Simulation summary

Formula; Space group; System; Theory; Result
tetragonal MnNi6Pd; P4/mmm, No. 123; substitutional zinc on the nickel site (Zn_Ni) (next to 4 Mn and 8 Ni), Zn doping level: 16.7%; DFT (PBEsol); "unit-cell parameter a 3.613 Å; c-axis lattice parameter 7.013 Å; average distance from the impurity site to the 12 nearest atoms 2.513 Å; change in average atomic volume 2.453 %"
Sc2In2AlN5; C2/m; -; PET-OMat-S (machine-learned potential); "isotropic shear modulus μ (Hill approximation) 110.6 GPa; Young's modulus E in the Hill approximation 274.4 GPa; ν (Hill average) 0.241; vL (polycrystal) 7.359 km s⁻¹; transverse acoustic velocity vT in polycrystalline form 4.299 km s⁻¹; Debye temperature from elastic constants 627.7 K"
GaP; I-4m2; As substituting for P, under +2.4% of biaxial strain in the (001) plane, 1 in 16; DFT (PBE); substitution energy 0.1 eV
monoclinic Pt3S2Se4; C2/m, No. 12; -; PBE+D3(BJ); mean density of states in a window of roughly ±0.4 eV centred on EF 0.210 states/eV per atom
CdZn2S2Se; I-4m2; (100) surface, 4.0 Å film; DFT (PBEsol); valence band maximum below the vacuum level 5.8 eV
tetragonal O2PbSn; P4/nmm, No. 129; 2D form, 2L; HSE06@PBE; valence band maximum below the vacuum level 5.9 eV
Mn2CoNi; P4/mmm; (110) surface, 6.1 Å film; MEAM (force field); γ_surf 1.5 J/m^2
hexagonal MoRu6W; P-6m2, No. 187; substitutional silver on the ruthenium site (Ag_Ru) (site 1 of 2), Ag doping level: 16.7%; rVV10; mean density of states in a window of roughly ±0.4 eV centred on EF 0.793 states/eV per atom
tetragonal CuO2Sn; P4mm, No. 99; -; DFT (PBEsol); average electron speed at the Fermi level 3.088 10⁵ m/s
tetragonal GaH2LiNa; I4mm, No. 107; substitutional zinc on the gallium site (Zn_Ga), sublattice concentration 1/5; DFT (PBE); mean density of states in a window of roughly ±0.4 eV centred on EF 0.114 states/eV per atom
(0001) hexagonal Hf3Sb surface; P6_3/mmc, No. 194; 7.7-Å-thick slab; DFT (PBE); mean density of states in a window of roughly ±0.2 eV centred on EF 1.092 states/eV per atom
half-Heusler AgMgSb; -; -; r2SCAN+SOC; mean density of states in a window of roughly ±0.4 eV centred on EF 0.124 states/eV per atom
(11-20) rhombohedral B2NP surface; R3m, No. 160; 5.8-Å-thick slab; DFT (PBE); electron affinity χ 4.2 eV
tetragonal As2Pd2Sr; I4/mmm, No. 139; -; DFT (r2SCAN); mean density of states in a window of roughly ±0.2 eV centred on EF 0.380 states/eV per atom
rhombohedral C3Nb2Ta2; R3m, No. 160; neutral tantalum vacancy defect (v_Ta) (3-fold site), 28-atom host supercell; BLYP; mean density of states in a window of roughly ±0.4 eV centred on EF 0.476 states/eV per atom
tetragonal GeMgP2; I-42d, No. 122; neutral magnesium vacancy defect (v_Mg), 32-atom host supercell; DFT (PBE); "average displacement of first-nearest-neighbor atoms away from the defect site -0.120 Å; maximum change in position of a host atom 0.143 Å"